{"formula": "altaite (lead(II) telluride)", "case": "(0 0 1) slab, film thickness 12.9 Å", "xc": "PBEsol", "remark": "doubtful: the k-points may have missed a band edge, or a crossing of bands", "ionisation energy [eV]": 4.65, "experiment": "PbTe (Fm-3m): ionisation energy = 5 eV (sum of gap and electron affinity)"}
{"formula": "HfO2 (hafnium dioxide)", "case": "(100) film, about 9 Å thick, with titanium in place of the outermost hafnium", "xc": "PBE", "ionisation energy [eV]": 5.83}
{"formula": "orthorhombic Al2AsBP2(1 0 0) surface", "sg": "Imm2", "case": "film thickness 3.7 Å", "xc": "PBE", "ionisation energy [eV]": 5.73}
{"formula": "Ca2PI", "sg": "R-3m", "case": "(11-20) surface, 8.6 Å film", "xc": "PBE", "ionisation energy [eV]": 3.89}
{"formula": "orthorhombic ordered Ge0.5Si0.5O2(0 1 0) surface", "sg": "Pmn21", "case": "film thickness 17.3 Å", "xc": "PBEsol", "ionisation energy [eV]": 8.30}
{"formula": "Ba2LaSbO6", "sg": "C2/m", "case": "(010) surface, 9.1 Å film", "xc": "rev-vdW-DF2", "ionisation energy [eV]": 5.25}
{"formula": "KI (potassium iodide)", "case": "(001) film, about 11 Å thick, with rubidium in place of the outermost potassium", "xc": "PBE", "ionisation energy [eV]": 5.48}
{"formula": "orthorhombic ordered Sc0.8In0.2N(0 1 0) surface", "sg": "Immm", "case": "film thickness 9.1 Å", "xc": "PBE", "ionisation energy [eV]": 3.90}
{"formula": "orthorhombic tridymite (silicon dioxide)", "sg": "C2221", "case": "(1 1 0) slab, film thickness 13.2 Å", "xc": "r2SCAN+rVV10", "ionisation energy [eV]": 6.77, "experiment": "SiO2 (amorphous): ionisation energy = 9.4 eV"}
{"formula": "Janus SnSSe", "sg": "P3m1", "case": "sheet, 1 layer", "xc": "LDA", "remark": "doubtful", "ionisation energy [eV]": 6.49}
{"formula": "tetragonal BaCdFSb(1 0 0) surface", "sg": "P4/nmm", "case": "film thickness 4.6 Å", "xc": "HSE06@PBE", "ionisation energy [eV]": 3.99}
{"formula": "ZrHfSe4", "sg": "I-4m2", "case": "(100) surface, 10.5 Å film", "xc": "HSE06", "ionisation energy [eV]": 6.24}
{"formula": "orthorhombic AsGa2InP2(0 1 0) surface", "sg": "Imm2", "case": "film thickness 4.0 Å", "xc": "PBEsol+D3(BJ)", "ionisation energy [eV]": 4.97}
{"formula": "rhombohedral Al2As2Ga3P3(11-20) surface", "sg": "R3m", "case": "film thickness 3.9 Å", "xc": "LDA", "ionisation energy [eV]": 5.76}
{"formula": "brannerite-type cadmium metavanadate(0 1 0) surface", "case": "film thickness 7.1 Å", "xc": "HSEsol", "ionisation energy [eV]": 8.05}
{"formula": "rhombohedral BiSbSnTe4", "sg": "R3m", "case": "sheet, 2-layer", "xc": "PBE", "remark": "doubtful", "ionisation energy [eV]": 4.76}
{"formula": "YAlO3", "sg": "R-3c", "case": "(11-20) surface, 10.6 Å film", "xc": "PBE", "ionisation energy [eV]": 6.45}
{"formula": "3C-carborundum(1 1 0) surface", "sg": "F-43m", "case": "9.2 Å slab, dangling bonds saturated with H", "xc": "r²SCAN", "ionisation energy [eV]": 5.31}
{"formula": "Na3As-type trisodium antimonide(10-11) surface", "case": "film thickness 8.3 Å", "xc": "HSE06", "ionisation energy [eV]": 3.09, "experiment": "Na3Sb (P63/mmc): ionisation energy = 3.1 eV (film, effective photoemission threshold of photocathode)"}
{"formula": "trigonal ordered AlP0.5As0.5(11-20) surface", "sg": "P3m1", "case": "film thickness 11.9 Å", "xc": "HSE06", "ionisation energy [eV]": 5.94}
{"formula": "hexagonal cadmium(II) telluride(10-10) surface", "case": "film thickness 7.9 Å", "xc": "PW91", "ionisation energy [eV]": 5.35, "experiment": "CdTe (phase not stated): ionisation energy = 5.78 eV (p-type, quoted as hole affinity)"}
{"formula": "monoclinic indium(II) selenide", "case": "sheet, 3-layer", "xc": "HSE06@PBE", "ionisation energy [eV]": 5.84}
{"formula": "orthorhombic Cl4N4SnTiZr2", "sg": "Fmm2", "case": "sheet, layer number N = 1", "xc": "r2SCAN+D3(BJ)", "ionisation energy [eV]": 6.84}
{"formula": "monoclinic In2O3 (indium sesquioxide)", "sg": "C2/m", "case": "(0 0 1) slab, film thickness 13.2 Å", "xc": "PBEsol", "ionisation energy [eV]": 6.57, "experiment": "In2O3 (Ia-3): ionisation energy = 8.15 eV"}